[PET-OMAD-S (machine-learned potential)] Nb-Rh compound NbRh [Pmma]: E_f = -0.42 eV atom⁻¹
[rev-vdW-DF2] Pt5SSe4Te5 [P3m1]: E_f = -0.36 eV atom⁻¹